## trigonal ordered Ba0.5Sr0.5Si2 (P-3m1, No. 164)
GGA-PBE results
N(E) within ~0.2 eV of E_F: 0.266 states/eV per atom
Hill shear modulus: 36.00 GPa
Hill-averaged Young's modulus: 88.00 GPa
c11: 119.5 GPa
c12: 39.28 GPa
c13: 27.02 GPa

## PtTe2 (P-3m1), +1% uniaxial strain along [0001]
r²SCAN+rVV10 results
N(E) within ~0.2 eV of E_F: 0.391 states/eV per atom
average v_F: 5.439 10⁵ m/s
strain-induced change in total energy: 0.197 meV atom⁻¹
tension-positive uniaxial stress: 0.285 GPa

## fcc iridium
GGA-PBE results
N(E) within ~0.2 eV of E_F: 0.949 states/eV per atom
average v_F: 7.722 10⁵ m/s

## CrCo2Al (Fm-3m), +1.5% biaxial strain in the (111) plane
GGA-PBE results
N(E) within ~0.2 eV of E_F: 0.940 states/eV per atom
average v_F: 1.312 10⁵ m/s
spin polarisation near the Fermi level: 99.29 %
largest local magnetic moment (spin contribution): 1.476 μB

## cubic Li1 Mg1 Sn1 (F-43m, No. 216), +1% [111] uniaxial strain
SCAN results
N(E) within ~0.2 eV of E_F: 0.409 states/eV per atom
average v_F: 8.794 10⁵ m/s
strain-induced change in total energy: 0.295 meV atom⁻¹
tension-positive uniaxial stress: 0.482 GPa

## tetragonal N5 Nb1 Ti3 Zr1 (I4mm, No. 107), +3% equibiaxial strain in (001), other strain components zero
LDA results
N(E) within ~0.2 eV of E_F: 0.479 states/eV per atom

## trigonal Ni1 Pt1 Te2 (P-3m1, No. 164)
r²SCAN results
N(E) within ~0.2 eV of E_F: 0.627 states/eV per atom
average v_F: 5.132 10⁵ m/s

## trigonal In3 P1 Sb2 (P3m1, No. 156)
r²SCAN results
N(E) within ~0.2 eV of E_F: 0.031 states/eV per atom

## tetragonal O6 Pb2 Ru1 Zr1 (P4/mmm, No. 123)
LAK results
N(E) within ~0.2 eV of E_F: 0.221 states/eV per atom
spin polarisation near the Fermi level: -89.07 %

## trigonal In1 S3 Zr2 (P-3m1, No. 164), +1.6% equibiaxial strain in (10-10), other strain components zero
GGA-PBE results
N(E) within ~0.2 eV of E_F: 0.489 states/eV per atom
strain-induced change in total energy: 3.187 meV atom⁻¹
average in-plane stress (tensile positive): 1.396 GPa

## orthorhombic Nb2 Ru4 Ta1 Ti1 (Amm2, No. 38)
LDA results
N(E) within ~0.2 eV of E_F: 0.940 states/eV per atom

## trigonal Hf1 S1 Se3 W1 (P3m1, No. 156), fixed WMoSSe3 cell
optB88-vdW results
N(E) within ~0.2 eV of E_F: 0.222 states/eV per atom

## monoclinic Si4 Ti3 V1 (Pm, No. 6), fixed HfTi3Si4 cell
GGA-PBE results
N(E) within ~0.2 eV of E_F: 0.595 states/eV per atom

## YHfFe4 (F-43m), spins alternating (001) planes
GGA-PBEsol results
N(E) within ~0.2 eV of E_F: 1.604 states/eV per atom
largest local magnetic moment (spin contribution): 0.897 μB
ΔE relative to the FM-initialized calculation: 135.8 meV per Fe atom

## trigonal Ga1 Ge2 Sb1 Te5 (P3m1, No. 156), ε_biax = -0.75% in the (0001) plane
WC results
N(E) within ~0.2 eV of E_F: 0.303 states/eV per atom

## TiSe2 (titanium diselenide), nanosheet
r²SCAN results
N(E) within ~0.2 eV of E_F: 0.243 states/eV per atom

## hexagonal ordered Hf0.5Zr0.5 (P-6m2, No. 187)
GGA-PBE results
N(E) within ~0.2 eV of E_F: 0.907 states/eV per atom
average v_F: 3.159 10⁵ m/s

## orthorhombic Au1 Na1 Te1 (Cmcm, No. 63), fixed CuAuTe cell
GGA-PBEsol results
remark: doubtful
N(E) within ~0.2 eV of E_F: 0.304 states/eV per atom

## murashkoite (iron monophosphide)
r²SCAN results
N(E) within ~0.2 eV of E_F: 0.138 states/eV per atom
largest local magnetic moment (spin contribution): 1.077 μB
measured: ordered moment 0.41 μB (MnP type, for Fe, double helix)

## orthorhombic Au1 Pd1 Sn8 (C222, No. 21), +2% equibiaxial strain in (001), other strain components zero
AM05 results
remark: doubtful: the k-mesh, or the interpolation on it, may be too coarse
N(E) within ~0.2 eV of E_F: 0.422 states/eV per atom

## Mn (Im-3m)
GGA-PBE results
remark: not the ground state
N(E) within ~0.2 eV of E_F: 2.055 states/eV per atom
average v_F: 2.605 10⁵ m/s
spin polarisation near the Fermi level: 53.41 %
Hill shear modulus: 57.53 GPa
c12: 238.9 GPa
c44: 141.7 GPa
measured: Mn (α, cubic, I-43m): shear modulus 78 GPa

## cubic Sr2CrReO6 (strontium chromium rhenium oxide) (Fm-3m, No. 225), ε_biax = -1.2% in the (110) plane
GGA-PBE results
remark: doubtful
N(E) within ~0.2 eV of E_F: 0.521 states/eV per atom

## tetragonal Bi1 In1 O1 Te1 (P4/nmm, No. 129), fixed AgBiOTe cell
optB88-vdW results
N(E) within ~0.2 eV of E_F: 0.422 states/eV per atom

## hexagonal TaN (tantalum nitride) (P6_3/mmc, No. 194), ε_biax = -1.5% in the (0001) plane
GGA-PBEsol results
N(E) within ~0.2 eV of E_F: 0.220 states/eV per atom
average v_F: 5.257 10⁵ m/s
strain-induced change in total energy: 12.31 meV atom⁻¹
average in-plane stress (tensile positive): -12.62 GPa